Calculated properties

With r2SCAN, we obtain for palladium platinum silver sulfide (PdPtAgS3) (space group C2/m) a ΔH_f of -0.4 eV atom⁻¹.
With PET-MAD-S 1.6 (machine-learned potential), we obtain for lithium magnesium zinc arsenide (Li4MgZn3As4) (space group P-43m) a mean atomic volume of 18 Å3/atom.